Relaxed structures from a DFT study of cyclo[CH(SiH)CHCHCHCH] adsorbed on Si/Ti-terminated Ti5Si3(0001)

They can include metastable forms and reference structures, such as a clean host or a free molecule. Learned potentials proposed many of the starting structures, and made any amorphous part.

A slab (C5H6Si37Ti54, net moment 3.5 μB), relaxed in rev-vdW-DF2 with the first 48 atoms held:
102
Lattice="12.894 0 0 -6.447 11.1665 0 0 0 25" pbc="T T F"
Si 6.447 0.807 6
Si 2.525 1.458 6
Si 10.369 1.458 6
Ti 0 1.858 6
Ti 4.838 2.793 6
Ti 8.056 2.793 6
Si 0 4.529 6
Si 3.922 5.18 6
Si 8.972 5.18 6
Ti 6.447 5.58 6
Ti -1.609 6.515 6
Ti 1.609 6.515 6
Si 6.447 8.251 6
Si -2.525 8.902 6
Si 2.525 8.902 6
Ti 0 9.303 6
Ti -4.838 10.237 6
Ti 4.838 10.237 6
Ti 4.298 0 7.276
Ti 8.596 0 7.276
Ti -2.149 3.722 7.276
Ti 2.149 3.722 7.276
Ti -4.298 7.444 7.276
Ti 4.298 7.444 7.276
Ti 1.609 0.929 8.552
Ti 11.285 0.929 8.552
Ti 6.447 1.864 8.552
Si 3.922 2.264 8.552
Si 8.972 2.264 8.552
Si 0 2.915 8.552
Ti 4.838 4.651 8.552
Ti 8.056 4.651 8.552
Ti 0 5.586 8.552
Si -2.525 5.987 8.552
Si 2.525 5.987 8.552
Si 6.447 6.637 8.552
Ti -1.609 8.373 8.552
Ti 1.609 8.373 8.552
Ti 6.447 9.308 8.552
Si -3.922 9.709 8.552
Si 3.922 9.709 8.552
Si 0 10.36 8.552
Ti 4.298 0 9.829
Ti 8.596 0 9.829
Ti -2.149 3.722 9.829
Ti 2.149 3.722 9.829
Ti -4.298 7.444 9.829
Ti 4.298 7.444 9.829
Ti 0 1.806 11.046
Si 6.425 0.799 11.106
Si 2.552 1.466 11.088
Ti 4.856 2.817 11.101
Ti 8.012 2.823 11.062
Si 0.007 4.469 11.115
Si 3.895 5.188 11.08
Si 8.994 5.204 11.075
Ti 6.444 5.559 11.071
Ti -1.567 6.529 11.104
Ti 1.583 6.513 11.075
Si 6.449 8.216 11.111
Si -2.557 8.919 11.114
Si 2.552 8.905 11.073
Ti -0.004 9.297 11.093
Ti -4.86 10.245 11.06
Ti 4.878 10.261 11.111
Si 10.334 1.487 11.167
Ti 2.097 11.162 12.412
Ti 4.294 0.03 12.549
Ti 2.192 3.691 12.542
Ti -2.157 3.788 12.514
Ti 4.284 7.389 12.514
Ti 8.596 7.416 12.546
Ti 1.543 0.891 13.44
Ti 7.968 4.645 13.424
Ti 1.492 8.269 13.39
Si 8.975 2.328 13.526
Si -0.019 2.922 13.538
Ti 4.852 4.648 13.458
Ti -0.015 5.583 13.48
Ti -1.637 8.34 13.49
Ti 6.441 9.404 13.478
Si 3.789 9.633 13.531
Ti 6.465 1.805 13.614
Si -3.933 9.702 13.614
Ti 11.279 0.9 13.668
Si 3.959 2.274 13.731
Si -2.518 5.997 13.729
Si 2.491 5.972 13.693
Si 6.431 6.652 13.67
Si -0.053 10.269 13.679
Si 8.346 0.3 14.813
C 4.4 10.208 15.39
C 5.793 10.849 15.36
H 7.197 1.148 15.516
H 6.679 10.26 15.674
C 12.071 1.017 15.895
H 4.386 9.239 15.905
C 9.864 0.075 16.025
C 10.717 1.334 16.021
H -0.004 1.685 16.159
H 10.352 2.295 16.379
H 3.106 10.965 17.05

A slab (C5H6Si37Ti54, net moment 1 μB), relaxed in rev-vdW-DF2 with the first 48 atoms held:
102
Lattice="12.894 0 0 -6.447 11.1665 0 0 0 25" pbc="T T F"
Si 6.447 0.807 6
Si 2.525 1.458 6
Si 10.369 1.458 6
Ti 0 1.858 6
Ti 4.838 2.793 6
Ti 8.056 2.793 6
Si 0 4.529 6
Si 3.922 5.18 6
Si 8.972 5.18 6
Ti 6.447 5.58 6
Ti -1.609 6.515 6
Ti 1.609 6.515 6
Si 6.447 8.251 6
Si -2.525 8.902 6
Si 2.525 8.902 6
Ti 0 9.303 6
Ti -4.838 10.237 6
Ti 4.838 10.237 6
Ti 4.298 0 7.276
Ti 8.596 0 7.276
Ti -2.149 3.722 7.276
Ti 2.149 3.722 7.276
Ti -4.298 7.444 7.276
Ti 4.298 7.444 7.276
Ti 1.609 0.929 8.552
Ti 11.285 0.929 8.552
Ti 6.447 1.864 8.552
Si 3.922 2.264 8.552
Si 8.972 2.264 8.552
Si 0 2.915 8.552
Ti 4.838 4.651 8.552
Ti 8.056 4.651 8.552
Ti 0 5.586 8.552
Si -2.525 5.987 8.552
Si 2.525 5.987 8.552
Si 6.447 6.637 8.552
Ti -1.609 8.373 8.552
Ti 1.609 8.373 8.552
Ti 6.447 9.308 8.552
Si -3.922 9.709 8.552
Si 3.922 9.709 8.552
Si 0 10.36 8.552
Ti 4.298 0 9.829
Ti 8.596 0 9.829
Ti -2.149 3.722 9.829
Ti 2.149 3.722 9.829
Ti -4.298 7.444 9.829
Ti 4.298 7.444 9.829
Ti -1.585 6.539 11.048
Ti 1.585 6.538 11.044
Ti 0 9.277 11.038
Si 6.447 0.763 11.116
Si 2.545 1.467 11.076
Si 10.347 1.474 11.082
Ti 0 1.828 11.081
Ti 4.863 2.804 11.083
Ti 8.027 2.809 11.092
Si 0.002 4.503 11.1
Si 3.883 5.198 11.113
Si 9.013 5.201 11.116
Ti 6.449 5.548 11.091
Si 6.453 8.218 11.084
Si -2.555 8.923 11.085
Ti -4.868 10.252 11.078
Ti 4.873 10.254 11.069
Si 2.553 8.921 11.165
Ti 4.263 0.016 12.534
Ti 8.627 0.034 12.539
Ti 2.16 3.674 12.534
Ti 10.749 3.699 12.543
Ti 4.332 7.443 12.532
Ti -4.295 7.451 12.546
Ti 1.63 0.934 13.47
Ti 11.267 0.934 13.466
Ti 6.454 1.866 13.481
Ti 4.858 4.643 13.459
Ti 8.079 4.663 13.482
Ti 0.03 5.552 13.505
Ti -1.608 8.428 13.477
Ti 6.448 9.292 13.458
Si -2.494 5.983 13.632
Si 2.542 5.959 13.59
Ti 1.582 8.33 13.633
Si 3.956 9.725 13.632
Si 0.008 10.381 13.562
Si 3.971 2.284 13.71
Si 8.94 2.295 13.713
Si 0.005 2.861 13.68
Si 6.457 6.598 13.705
Si -3.96 9.73 13.688
Si -0.309 7.229 15.268
H -1.52 8.258 15.401
H 3.717 8.021 15.938
H 1.509 9.546 16.075
C 2.751 7.715 16.334
C 1.589 8.487 16.33
C 2.498 6.49 17.038
C 0.531 7.702 17.011
H 3.219 5.684 17.165
C 1.203 6.494 17.489
H -0.23 8.205 17.615
H 0.703 5.692 18.029

A slab (C5H6Si37Ti54, net moment 1.3 μB), relaxed in rev-vdW-DF2 with the first 48 atoms held:
102
Lattice="12.894 0 0 -6.447 11.1665 0 0 0 25" pbc="T T F"
Si 6.447 0.807 6
Si 2.525 1.458 6
Si 10.369 1.458 6
Ti 0 1.858 6
Ti 4.838 2.793 6
Ti 8.056 2.793 6
Si 0 4.529 6
Si 3.922 5.18 6
Si 8.972 5.18 6
Ti 6.447 5.58 6
Ti -1.609 6.515 6
Ti 1.609 6.515 6
Si 6.447 8.251 6
Si -2.525 8.902 6
Si 2.525 8.902 6
Ti 0 9.303 6
Ti -4.838 10.237 6
Ti 4.838 10.237 6
Ti 4.298 0 7.276
Ti 8.596 0 7.276
Ti -2.149 3.722 7.276
Ti 2.149 3.722 7.276
Ti -4.298 7.444 7.276
Ti 4.298 7.444 7.276
Ti 1.609 0.929 8.552
Ti 11.285 0.929 8.552
Ti 6.447 1.864 8.552
Si 3.922 2.264 8.552
Si 8.972 2.264 8.552
Si 0 2.915 8.552
Ti 4.838 4.651 8.552
Ti 8.056 4.651 8.552
Ti 0 5.586 8.552
Si -2.525 5.987 8.552
Si 2.525 5.987 8.552
Si 6.447 6.637 8.552
Ti -1.609 8.373 8.552
Ti 1.609 8.373 8.552
Ti 6.447 9.308 8.552
Si -3.922 9.709 8.552
Si 3.922 9.709 8.552
Si 0 10.36 8.552
Ti 4.298 0 9.829
Ti 8.596 0 9.829
Ti -2.149 3.722 9.829
Ti 2.149 3.722 9.829
Ti -4.298 7.444 9.829
Ti 4.298 7.444 9.829
Ti 4.899 2.827 11.05
Ti 8.04 2.802 11.041
Ti 6.457 5.535 11.03
Si 6.457 0.767 11.121
Si 2.56 1.474 11.143
Si 10.333 1.475 11.111
Ti -0.005 1.828 11.08
Si -0.006 4.499 11.085
Si 3.905 5.211 11.137
Si 9.003 5.195 11.114
Ti -1.571 6.524 11.098
Ti 1.576 6.53 11.087
Si 6.447 8.197 11.129
Si -2.547 8.899 11.068
Si 2.536 8.915 11.069
Ti -0.005 9.27 11.07
Ti -4.866 10.242 11.099
Ti 4.853 10.245 11.084
Ti -2.147 3.753 12.541
Ti 2.138 3.755 12.452
Ti -4.249 7.46 12.544
Ti 4.239 7.495 12.516
Ti -2.163 11.07 12.504
Ti 2.153 11.118 12.537
Si 3.927 2.197 13.392
Ti 7.909 4.565 13.446
Ti 1.553 8.347 13.443
Ti 11.314 0.879 13.458
Ti 6.446 1.996 13.481
Ti 0.011 5.551 13.517
Si 6.426 6.706 13.499
Ti -1.609 8.376 13.463
Ti 6.434 9.357 13.466
Ti 1.637 0.933 13.59
Si 8.991 2.234 13.563
Si -0.054 2.862 13.647
Ti 4.882 4.693 13.622
Si -2.506 5.997 13.701
Si 2.521 6.016 13.68
Si -3.969 9.723 13.745
Si 3.938 9.723 13.728
Si -0.003 10.36 13.659
Si 2.185 3.239 14.868
C 4.961 2.763 15.3
C 6.18 3.681 15.266
H 1.96 1.707 15.371
H 7.147 3.307 15.647
H 5.113 1.766 15.739
C 5.716 4.97 15.777
C 4.321 4.976 15.913
C 3.799 3.561 15.967
H 6.389 5.758 16.108
H 3.764 5.815 16.328
H 3.616 3.222 17.005

A slab (C5H6Si37Ti54, net moment 1.1 μB), relaxed in rev-vdW-DF2 with the first 48 atoms held:
102
Lattice="12.894 0 0 -6.447 11.1665 0 0 0 25" pbc="T T F"
Si 6.447 0.807 6
Si 2.525 1.458 6
Si 10.369 1.458 6
Ti 0 1.858 6
Ti 4.838 2.793 6
Ti 8.056 2.793 6
Si 0 4.529 6
Si 3.922 5.18 6
Si 8.972 5.18 6
Ti 6.447 5.58 6
Ti -1.609 6.515 6
Ti 1.609 6.515 6
Si 6.447 8.251 6
Si -2.525 8.902 6
Si 2.525 8.902 6
Ti 0 9.303 6
Ti -4.838 10.237 6
Ti 4.838 10.237 6
Ti 4.298 0 7.276
Ti 8.596 0 7.276
Ti -2.149 3.722 7.276
Ti 2.149 3.722 7.276
Ti -4.298 7.444 7.276
Ti 4.298 7.444 7.276
Ti 1.609 0.929 8.552
Ti 11.285 0.929 8.552
Ti 6.447 1.864 8.552
Si 3.922 2.264 8.552
Si 8.972 2.264 8.552
Si 0 2.915 8.552
Ti 4.838 4.651 8.552
Ti 8.056 4.651 8.552
Ti 0 5.586 8.552
Si -2.525 5.987 8.552
Si 2.525 5.987 8.552
Si 6.447 6.637 8.552
Ti -1.609 8.373 8.552
Ti 1.609 8.373 8.552
Ti 6.447 9.308 8.552
Si -3.922 9.709 8.552
Si 3.922 9.709 8.552
Si 0 10.36 8.552
Ti 4.298 0 9.829
Ti 8.596 0 9.829
Ti -2.149 3.722 9.829
Ti 2.149 3.722 9.829
Ti -4.298 7.444 9.829
Ti 4.298 7.444 9.829
Ti 8.011 2.821 11.034
Si 6.445 0.781 11.109
Si 2.559 1.471 11.088
Si 10.316 1.491 11.132
Ti -0.004 1.82 11.097
Ti 4.851 2.809 11.065
Si -0.013 4.508 11.053
Si 3.906 5.207 11.144
Si 9.016 5.205 11.137
Ti 6.465 5.566 11.099
Ti -1.57 6.545 11.077
Ti 1.592 6.511 11.113
Si 6.452 8.233 11.087
Si -2.55 8.919 11.081
Si 2.536 8.912 11.076
Ti -0.006 9.281 11.092
Ti -4.851 10.264 11.084
Ti 4.843 10.261 11.083
Ti 2.1 3.737 12.398
Ti -2.093 3.758 12.543
Ti -4.268 7.469 12.543
Ti 4.291 7.51 12.507
Ti -2.134 11.126 12.536
Ti 2.134 11.122 12.535
Ti 0.019 5.6 13.447
Ti 6.449 9.42 13.403
Ti 1.623 0.93 13.479
Ti 11.312 0.924 13.486
Ti 6.486 1.982 13.486
Si 3.952 2.235 13.533
Si 9.025 2.244 13.515
Ti -1.61 8.395 13.46
Ti 1.597 8.412 13.472
Ti 4.976 4.639 13.589
Ti 8.027 4.614 13.558
Si 6.438 6.734 13.624
Si -0.003 2.865 13.693
Si -2.476 6.021 13.661
Si 2.543 6.074 13.665
Si -3.951 9.736 13.709
Si 3.956 9.746 13.721
Si -0.001 10.365 13.703
Si 2.719 3.923 14.755
C 6.482 3.66 15.259
H 6.395 2.604 15.609
C 5.937 5.913 15.578
C 5.32 4.564 15.662
C 7.696 4.381 15.758
C 7.392 5.728 15.84
H 8.64 3.915 16.041
H 5.411 6.761 16.025
H 8.066 6.532 16.132
H 2.388 3.785 16.204
H 4.749 4.313 16.562

A slab (C5H6Si37Ti54, net moment 1.2 μB), relaxed in rev-vdW-DF2 with the first 48 atoms held:
102
Lattice="12.894 0 0 -6.447 11.1665 0 0 0 25" pbc="T T F"
Si 6.447 0.807 6
Si 2.525 1.458 6
Si 10.369 1.458 6
Ti 0 1.858 6
Ti 4.838 2.793 6
Ti 8.056 2.793 6
Si 0 4.529 6
Si 3.922 5.18 6
Si 8.972 5.18 6
Ti 6.447 5.58 6
Ti -1.609 6.515 6
Ti 1.609 6.515 6
Si 6.447 8.251 6
Si -2.525 8.902 6
Si 2.525 8.902 6
Ti 0 9.303 6
Ti -4.838 10.237 6
Ti 4.838 10.237 6
Ti 4.298 0 7.276
Ti 8.596 0 7.276
Ti -2.149 3.722 7.276
Ti 2.149 3.722 7.276
Ti -4.298 7.444 7.276
Ti 4.298 7.444 7.276
Ti 1.609 0.929 8.552
Ti 11.285 0.929 8.552
Ti 6.447 1.864 8.552
Si 3.922 2.264 8.552
Si 8.972 2.264 8.552
Si 0 2.915 8.552
Ti 4.838 4.651 8.552
Ti 8.056 4.651 8.552
Ti 0 5.586 8.552
Si -2.525 5.987 8.552
Si 2.525 5.987 8.552
Si 6.447 6.637 8.552
Ti -1.609 8.373 8.552
Ti 1.609 8.373 8.552
Ti 6.447 9.308 8.552
Si -3.922 9.709 8.552
Si 3.922 9.709 8.552
Si 0 10.36 8.552
Ti 4.298 0 9.829
Ti 8.596 0 9.829
Ti -2.149 3.722 9.829
Ti 2.149 3.722 9.829
Ti -4.298 7.444 9.829
Ti 4.298 7.444 9.829
Ti -1.593 6.525 11.041
Ti 1.548 6.549 11.048
Ti -0.011 9.257 11.029
Si 6.447 0.752 11.13
Si 2.546 1.455 11.068
Si 10.358 1.471 11.068
Ti 0.005 1.827 11.07
Ti 4.865 2.798 11.1
Ti 8.04 2.8 11.083
Si -0.01 4.49 11.121
Si 3.887 5.198 11.145
Si 9.007 5.197 11.11
Ti 6.452 5.551 11.079
Si 6.452 8.221 11.086
Si -2.557 8.918 11.114
Si 2.541 8.933 11.136
Ti -4.878 10.247 11.098
Ti 4.87 10.251 11.088
Ti 4.248 0.018 12.545
Ti 8.656 0.051 12.515
Ti 2.163 3.627 12.505
Ti 10.741 3.674 12.537
Ti -4.3 7.474 12.541
Ti 4.309 7.477 12.451
Ti 11.341 0.903 13.442
Si 2.519 5.922 13.39
Ti -1.466 8.29 13.447
Ti 1.607 0.932 13.463
Ti 6.459 1.915 13.465
Ti 8.025 4.599 13.457
Ti 0.001 5.723 13.479
Ti 6.433 9.265 13.524
Si 0.02 10.43 13.495
Ti 4.806 4.66 13.594
Si -2.544 5.957 13.564
Si 6.5 6.583 13.643
Ti 1.561 8.413 13.624
Si 3.968 2.281 13.748
Si 8.955 2.278 13.728
Si 0.002 2.917 13.657
Si -3.943 9.719 13.7
Si 3.924 9.738 13.681
Si 4.255 6.973 14.873
C 1.468 6.501 15.3
C 0.253 7.423 15.266
H 4.49 5.444 15.376
H -0.716 7.053 15.646
H 1.313 5.502 15.734
C 0.722 8.71 15.774
C 2.118 8.709 15.913
C 2.634 7.293 15.967
H 0.052 9.502 16.102
H 2.677 9.547 16.328
H 2.817 6.952 17.004

A slab (C5H6Si37Ti54, net moment 1.3 μB), relaxed in rev-vdW-DF2 with the first 48 atoms held:
102
Lattice="12.894 0 0 -6.447 11.1665 0 0 0 25" pbc="T T F"
Si 6.447 0.807 6
Si 2.525 1.458 6
Si 10.369 1.458 6
Ti 0 1.858 6
Ti 4.838 2.793 6
Ti 8.056 2.793 6
Si 0 4.529 6
Si 3.922 5.18 6
Si 8.972 5.18 6
Ti 6.447 5.58 6
Ti -1.609 6.515 6
Ti 1.609 6.515 6
Si 6.447 8.251 6
Si -2.525 8.902 6
Si 2.525 8.902 6
Ti 0 9.303 6
Ti -4.838 10.237 6
Ti 4.838 10.237 6
Ti 4.298 0 7.276
Ti 8.596 0 7.276
Ti -2.149 3.722 7.276
Ti 2.149 3.722 7.276
Ti -4.298 7.444 7.276
Ti 4.298 7.444 7.276
Ti 1.609 0.929 8.552
Ti 11.285 0.929 8.552
Ti 6.447 1.864 8.552
Si 3.922 2.264 8.552
Si 8.972 2.264 8.552
Si 0 2.915 8.552
Ti 4.838 4.651 8.552
Ti 8.056 4.651 8.552
Ti 0 5.586 8.552
Si -2.525 5.987 8.552
Si 2.525 5.987 8.552
Si 6.447 6.637 8.552
Ti -1.609 8.373 8.552
Ti 1.609 8.373 8.552
Ti 6.447 9.308 8.552
Si -3.922 9.709 8.552
Si 3.922 9.709 8.552
Si 0 10.36 8.552
Ti 4.298 0 9.829
Ti 8.596 0 9.829
Ti -2.149 3.722 9.829
Ti 2.149 3.722 9.829
Ti -4.298 7.444 9.829
Ti 4.298 7.444 9.829
Si 2.534 1.443 11.047
Ti 1.55 6.547 10.965
Ti -0.011 9.28 11.025
Si 6.443 0.765 11.123
Si 10.338 1.473 11.094
Ti -0.009 1.812 11.08
Ti 4.853 2.808 11.106
Ti 8.033 2.808 11.069
Si 9.011 5.205 11.113
Ti 6.442 5.542 11.083
Ti -1.57 6.542 11.069
Si 6.436 8.21 11.094
Si -2.555 8.924 11.138
Si 2.546 8.922 11.091
Ti -4.873 10.234 11.076
Ti 4.86 10.255 11.094
Si -0.007 4.485 11.156
Si 3.867 5.211 11.173
Ti 4.237 0.055 12.537
Ti 2.148 3.561 12.499
Ti 10.742 3.695 12.54
Ti -4.311 7.473 12.536
Ti 2.188 11.152 12.536
Ti 4.276 7.514 12.574
Si 2.435 5.883 13.265
Ti 6.461 9.374 13.445
Ti 1.6 0.916 13.46
Ti 11.25 0.944 13.495
Ti 6.44 1.911 13.47
Ti 7.995 4.629 13.456
Ti -1.519 8.316 13.535
Ti 1.439 8.313 13.491
Si -0.032 10.419 13.519
Ti 4.787 4.673 13.625
Ti -0.036 5.644 13.632
Si -2.571 5.971 13.582
Si 6.457 6.618 13.632
Si 8.931 2.276 13.675
Si -0.012 2.881 13.672
Si -3.921 9.717 13.686
Si 3.951 9.758 13.728
Si 3.965 2.287 13.782
Si 3.783 6.809 14.954
C 0.079 7.496 15.259
H 4.329 5.346 15.417
H -0.832 8.073 15.585
C 1.407 8.124 15.618
C 0.159 6.126 15.856
H -0.699 5.451 15.98
H 1.395 9.112 16.089
C 2.296 7.061 16.241
C 1.429 5.852 16.294
H 1.756 4.887 16.684
H 2.713 7.304 17.235
